| Compound | Space group | System | Functional | Result |
|---|---|---|---|---|
| Mg6SSe4Te | #156 | - | r²SCAN | theoretical energy gap 2.13 eV |
| CuMnSb | #119 | +3% strain along [110], no Poisson relaxation | SevenNet-0 (machine-learned potential) | energy relative to the unstrained structure 5.171 meV per atom; uniaxial stress σ (positive in tension) 2.861 GPa |